First-principles data

[r2SCAN+rVV10] Ga(NH2)F2 in Amm2: volume = 9.5 Å³ per atom